r2SCAN+rVV10 run on C34H26Co2N8O10 [P-1] finished: electron DOS effective mass = 12 mₑ, NC (300 K) = 1.1e+21 cm^-3, splitting between the lowest CB and the next like-spin CB = 0.08 eV, hole density-of-states effective mass = 24 mₑ, NV (300 K) = 2.9e+21 cm^-3, spacing between the uppermost valence band and the next one of like spin = 0.02 eV